* amorphous In-Ga-Zn-O (In:Ga:Zn = 1:1:4), O atom (bonded to 2 In and 2 Zn; 3.33 Å from the defect) at an O vacancy holding one H (charge +1; as H on metal; the missing O was bonded to 1 In and 2 Zn; nearest metals Zn at 1.7 Å, Zn at 1.7 Å, Zn at 2.8 Å, In at 3.0 Å and In at 3.3 Å): HSE06 on r²SCAN geometries (remark: such values missed their lab check; a learned potential made the glass; includes a lasting rearrangement of the glass) ¹⁷O NMR quadrupolar coupling parameter C_Q -1.74 MHz
* α-cristobalite SiO$_2$(101) slab bearing 4.9 single silanols (≡Si-OH) per square nanometer of surface, gain peak (mostly the O-H stretch of hydrogen-bonded OH bonded to Si; the higher in wavenumber of 2 such) in the infrared difference spectrum (after less before, reacting groups only, field normal to the surface, 20 cm-1 line width) of the step O-SiMe3* + SiH(NMe2)3 → O-SiH(NMe2)2* + SiMe3(NMe2) (earlier: SiMe3(NMe2) binds at O-H and loses NMe2 as HNMe2), lateral cell size 1.6 nm²: r²SCAN+rVV10 (remark: such values missed their lab check in r2SCAN+rVV10; the product may have lower forms) harmonic vibrational frequency 3551 cm-1
* CH$_3$CH$_2$CH$_2$C/RuAl(110) with mixed Al/Ru termination: rev-vdW-DF2 (remark: this method missed its lab check) E$_{form}$ using CH$_4$ gas and H$_2$ gas as references 2.07 eV
* bare m-HfO$_2$(001) surface, F atom (bonded to Si, and to Hf of the surface; F-Si 1.71 Å, F-surface Hf 2.20 Å) of intact adsorbed SiF4, adsorbate coverage of 0.95 per nm²: r²SCAN+rVV10 (remark: the surface is metastable, as it has a lower form; at best metastable, as a reacted form is lower; a bond of the surface opens) vertical offset Δz from the highest non-H atom of the pre-adsorption surface 0.4 Å
* water attack on cluster-modeled WO$_3$ (WO$_2$(OH)-OWO$_2$OH) with W-O bond rupture in aqueous solution, neat H₂O, hydrolytic route, 6 added explicit H₂O: ωB97M-V/SMD//B3LYP-D4 (remark: this method missed its lab check; includes the metal's uptake of water; the metal may hold too few waters; forms with a further bridge, which can be much lower, were left out) ΔG of the reactant complex vs. separated reactants (25 °C) -75.3 kJ mol⁻¹, activation free energy ΔG‡ for breaking the W-O bond at 25 °C (referenced to infinitely separated reactants) -23.2 kJ mol⁻¹, Gibbs free energy of the product complex relative to the separated reactants at 25 °C -38.8 kJ mol⁻¹
* bare cubic TaN(100), distorted, surface Ta atom (bonded to 5 N, and to Se of the adsorbate; 0.6 Å below the adsorbate-free surface's top heavy atom) beside reacted H2Se (split into HSe (on Ta) and H (on N)), coverage 0.65 per nm²: r²SCAN+rVV10 (remark: the thin slab distorts; the surface is metastable, as it has a lower form; other products may be lower) d$_{min}$(Ta–N) 2.23 Å, maximum bond distance r$_{max}$(Ta–N) 2.28 Å, Ta–Se(ads) bond length 2.73 Å
* w-Al$_{0.67}$Sc$_{0.33}$N(0001) capacitor (Pt(111) electrodes, shorted, V = 0), 8 cation planes thick, ordered alloy with zigzag chains of the rarer cation, fcc Pt strained to fit the film, abrupt single-domain model, polarized from bottom to top, with one N moved from the film's outermost layer into the electrode at the bottom interface, one per 55 Å², neutral cell: RPBE on r²SCAN+rVV10 geometries (remark: not checked against measurements; an electrode reconstructed) reaction energy for nitrogen transfer from the film into the electrode 2.05 eV
* O vacancy with added 2 H near the interface of amorphous Al2O3 on ZnO(11-20), 0.5 Å into the a-Al$_2$O$_3$ from interface 1: HSE06 hybrid DFT (remark: one site in one model; a lower structure may be missing; the passivant doesn't stay bonded at the defect; not checked against measurements) binding energy relative to 2 free H atoms (positive if bound), Fermi level at the VBM of ZnO 7.40 eV
* AlN, Ga$_\text{Al}$-Va$_\text{N}$, charge 0, spin 1/2, about C1 symmetry, nucleus: Ga with 3 N at 1.97 to 2.00 Å, part of the defect and with the most spin: DD-PBE0 on HSE06 geometries (remark: the sign means little, as η is near 1) e²qQ/h for ⁶⁹Ga 9.82 MHz
* a shorted capacitor of tetragonal (P4mm) KNbO3 (001) between Ru-ended RuAl(001) electrodes, 16 cation planes thick, ending in NbO2 below and KO above, CsCl-type RuAl strained to fit the film, abrupt single-domain model: TASK on r²SCAN+rVV10 geometries (remark: not checked against measurements; the electrode is strained by up to 5.8%; sensitive to the k-mesh; carriers spilled into the film in r2SCAN+rVV10, so barriers and fields reflect a pinned band edge, not the interface; such voltages were far off in lab checks, mostly with the wrong sign) internal bias voltage at zero displacement field (top minus bottom electron barrier height) -0.24 V
* amorphous GeO$_2$ with one added La atom, charge +1, Fermi level at the gap centre, ⟨lowest-energy site⟩ averaged over the simulation cells: HSE06 on r²SCAN geometries (remark: not checked against measurements; a learned potential made the glass) solution energy (atomic La reference) -10.54 eV
* adsorbed cyclo-CH(SiCl)CHCHCHCH on the Si-terminated (210) surface of HfSi (indexed with b < c < a): RPBE//rev-vdW-DF2 (remark: the same calculation in rev-vdW-DF2 missed its lab check) E$_{form}$ using HCl, SiH$_4$, CH$_4$ and H$_2$ gases as references 5.40 eV
* SiH$_2$Cl$_2$* scission to SiH$_2$Cl* + Cl* on Si-terminated IrSi (011) (axis convention b < a < c) precovered by 5.1 F nm⁻², simulation cell of 1.57 nm² in the surface plane: optB88-vdW//rev-vdW-DF2 (remark: not checked against measurements; it may split as it lands) ΔE of reaction with adsorbates at infinite separation -0.30 eV
* hydroxylated hexagonal La2O3(0001), with 10.0 OH per nm², reaction O-H* + O-Zr(C5H5)(NMe2)2* → (O)2Zr(C5H5)(NMe2)* + HNMe2 (later ligand exchange; following O-H* + ZrCp(NMe2)3 → O-Zr(C5H5)(NMe2)2* + HNMe2; the grafted Zr is bonded to one O and one OH of the surface), 1.20 nm² cell: transition-state theory on RPBE//r²SCAN+rVV10 (remark: r2SCAN+rVV10 missed its lab check on barriers; may be largely strain; other bonds change too; the products lie above the transition state; this method's largest rise lies between other states) common logarithm of the rate constant in s⁻¹ for going from the path's initial state over the barrier at 100 °C 10.5, common logarithm of the rate constant in s⁻¹ for going from the path's initial state over the barrier at 200 °C 11.0, common logarithm of the rate constant in s⁻¹ for going from the path's initial state over the barrier at 300 °C 11.4, common logarithm of the rate constant in s⁻¹ for going from the path's initial state over the barrier at 400 °C 11.6
* amorphous In-Ga-Zn oxide (In:Ga:Zn = 5:1:6), In atom (bonded to 6 O at 2.07 to 2.35 Å), defect-free, quenched sample 5: LAK on r²SCAN geometries (remark: such values missed their lab check, which had only other elements; a learned potential made the glass) quadrupole coupling constant C_Q of ¹¹⁵In -208 MHz
* otherwise H-covered diamond(110), reaction H(g) + SiH3* → SiH2* + H2(g) (abstraction by a radical) at a surface C atom, a neighbouring C bears H, 1.07 nm² cell: r²SCAN+rVV10 (remark: not checked against measurements) E$_{ads}$ before reaction (negative = bound) -0.07 eV, E$_{rxn}$ (separated products vs. separated reactants) -0.91 eV, E(adsorbed products) − E(separated reactants), before desorption -0.96 eV, product desorption energy 0.05 eV
* amorphous In-Ga-Zn-O (In:Ga:Zn = 4:1:1), Zn atom (neighbours O at 1.91, 2.02, 2.16 and 2.16 Å; H at 1.73 Å; nearest metal In at 2.98 Å; 1.73 Å from the defect) at an O vacancy with one H 3.6 Å away (charge -1; as H on metal; the missing O was bonded to 2 In, 1 Ga and 1 Zn; the metals nearest to the vacant site are Zn at 1.8 Å, In at 1.8 Å, Zn at 2.5 Å, In at 2.7 Å and In at 3.5 Å): r2SCAN meta-GGA (remark: not checked against measurements; a learned potential made the glass; it may ionize in a larger cell; metals trap two of the electrons, and in HSE06 such forms are almost never as stable as charge +1; without the cell's charged background, about 0.2 eV higher per unit of positive charge; with the core hole its sign may differ) initial-state Zn 1s core-level shift (CLS) from the mean Zn binding energy in the defect-free film 0.25 eV, initial-state Zn 1s core-level binding energy shift relative to the same atom in the defect-free structure 0.37 eV
* NZr [Fm$\bar{3}$m, #225], stretched along [100] with all other stress components relaxed to a constant 2 GPa hydrostatic tension, stress and strain in excess of their hydrostatic values: r2SCAN meta-GGA (remark: past the first instability in r2SCAN) shortest Zr–N bond length at peak stress among bonds present in the unstrained crystal 2.26 Å, d$_{max}$(Zr–N) at peak stress over pairs that are neighbors at zero strain 2.59 Å
* interstitial C near the nitrided SiO$_2$/4H-SiC(11$\bar{2}$0) interface, 5.3 Å deep in a-SiO$_2$ from interface 2, coordination 1 O + 1 Si (q = +2), 1 O + 2 Si (q = -1): HSE06 hybrid DFT (remark: one site in one model) spin-only total magnetic moment of the supercell, charge state -1 1 μ_B, shortest bond distance from the C atom, to a neighbouring O, charge state -1 1.335 Å, intrinsic atomic orbital charge, C atom, q = -1 -0.51 e, maximum Hirshfeld spin moment on a single atom (C), charge state -1 0.46 μ_B
* the reaction Ni(CH2CHCH2)(Cp)* → Ni(cyclo[CCHCHCHCH])(CH2CHCH2)* + H* on Ni(111): harmonic transition-state theory on rev-vdW-DF2 (remark: this method missed its lab check on barriers; an adsorbate's ring lies on the surface, and has nearly left its metal) log10 of the reverse rate constant in s⁻¹ at 300 °C, per site at unit coverages -6.0
* bare (0001)-oriented ruthenium surface, surface Ru atom (bonded to 9 Ru, and to N and Zr of the adsorbate; 0.2 Å above the adsorbate-free surface's top heavy atom; one of 2 alike) beside intact adsorbed Zr(NEtMe)4, adsorbate coverage of 0.63 per nm²: r²SCAN+rVV10 minimum Ru–Ru bond length 2.64 Å, largest bond length d(Ru–Ru) 2.89 Å, Ru–N(ads) bond length 2.24 Å, Ru–Zr(ads) bond length 2.83 Å
* glassy InGaZnO$_4$, reaction Ga-O + CH3OH → Ga-OCH3 + H-O of one molecule with one Ga-O bond, lowest of all such bonds tested: rev-vdW-DF2 on r²SCAN+rVV10 geometries (remark: the same calculation in r2SCAN+rVV10 missed its lab check on reaction energies; a learned potential made the glass; the search is unsure in glasses with a metal) reaction energy relative to the gas-phase molecule and the pristine glass (negative = exothermic) 0.36 eV
* antipolar orthorhombic (Pbca) Hf0.5Zr0.5O2 with Al on 6.25% of the cation sites and compensating vacancies on 1.56% of the O sites, clamped to the polar phase's (001) plane at +1% biaxial strain, in its own lowest orientation, one quasi-random Hf15Zr15Al2O63 cell: HSE06 on r²SCAN+rVV10 geometries (remark: not checked against measurements) highest occupied state relative to that of the polar Pca2_1 film (anion alignment) 0.02 eV, E$_{CBM}$ − E$_{CBM}$(polar Pca21 film), aligned at the anions 0.21 eV
* perovskite BaTiO$_3$ with 3 Ba replaced by La and 3 Ti by Al in a supercell of 8 formula units, monoclinic Cm, one special quasirandom structure, stress-free, pseudocubic axes a ≤ b ≤ c: DFT (PBEsol) (remark: not checked against measurements; the cell is polar, so this may be a frozen ferroelectric's response; includes local shifts around the defects) P$_{ion}$ (formal charges) 3.2 μC/cm2
* α-Al$_2$O$_3$, Y$_\text{Al}$-Y$_\text{Al}$, charge-state-specific ground-state geometry: DD-r²SCAN (remark: not checked against measurements) V$_{rel}$ (q = +1, E$_F$ = VBM) 25.4 Å3, charge-state +1 relaxation volume, Fermi level pinned to the conduction band edge 33.4 Å3
* Si0.5Ge0.5(100)-(2×1), with one Cl on each dimer atom, surface Si atom (bonded to Cl and 2 Ge, and to Cl of the adsorbate; 1.1 Å below the adsorbate-free surface's top heavy atom) beside reacted Cl2 (split into 2 × Cl (on Si)), coverage 0.82 per nm²: r²SCAN+rVV10 (remark: one random arrangement of the alloy; other products may be lower) length of the Si–Cl bond 2.05 Å, d$_{min}$(Si–Ge) 2.39 Å, maximum bond distance r$_{max}$(Si–Ge) 2.57 Å, Si–Cl(ads) bond length 2.06 Å
* N diffusion along the coincidence interface of Rh(111) with TiN(001), 16:11 surface unit cells, twist angle 4.3°, in-plane strain in TiN of 2.4% and -0.8%: r2SCAN meta-GGA (remark: this method missed its lab check; an idealized interface) nitrogen interstitial migration energy in the [$\bar{1}$01] direction 1.21 eV, nitrogen interstitial migration energy in the [1$\bar{2}$1] direction 1.21 eV
* Cu [Fm$\bar{3}$m, #225], B atom adsorption on the (100) surface, bulk-terminated stepped (9 $\bar{1}$ 1) surface, step edge along [011], terrace width 11.4 Å, one B per 7.6 Å of step length, step site coordinated to 2 Cu at the foot of the step and 2 Cu on the terrace: DFT (PBEsol) vertical distance above the unrelaxed step edge -1.02 Å, lateral offset from the unrelaxed step edge toward the lower terrace 2.41 Å, shortest B-Cu interatomic distance 1.95 Å
* 4H-CSi [P6$_3$mc, #186], Cd$_\text{Si}$, 4H polytype, charge 0, spin 1, on the hexagonal site of Si, about Cs symmetry, nucleus: Si with 4 C at 1.85 to 1.89 Å, 1.85 Å from the atom with the most spin, mean of 2 alike: PBEsol on HSE06 geometries site spin magnetisation (Voronoi-cell integration) 0.014 electrons
* glassy MgSiO$_3$, reaction Mg-O + NH3 → Mg-NH2 + H-O of one molecule with one Mg-O bond, 3 typical bonds, averaged: r²SCAN+rVV10 (remark: barely checked against measurements; a learned potential made the glass; probably about 0.2 eV too low, to judge by coupled cluster on molecules; the search is unsure in glasses with a metal; at some sites the attacked bond doesn't fully break; at some sites a higher saddle may lie on the way) barrier height ΔE‡ relative to the infinitely separated molecule and glass 2.13 eV
* CH$_2$CHCH$_2$ adsorbed on the NiSi (010) facet terminated by nickel and silicon (b axis shortest, c axis longest): r²SCAN+rVV10//rev-vdW-DF2 (remark: the same calculation in rev-vdW-DF2 missed its lab check) E$_{form}$ using CH$_4$ gas and H$_2$ gas as references 1.55 eV
* bare GaAs(110) surface with no adsorbates, band of the Ga-N stretch of N bonded to two C and Ga (mixed with the skeletal bend at N bonded to two C and Ga; the higher in wavenumber of 2 such; one mode per cell) at the reacting site after the step SiMe3(NMe2) → SiMe3* + NMe2*, lateral cell size 1.4 nm²: r²SCAN+rVV10 (remark: the product may have lower forms) harmonic vibrational frequency 540 cm-1, harmonic vibrational frequency upon H-to-D isotopic substitution 483 cm-1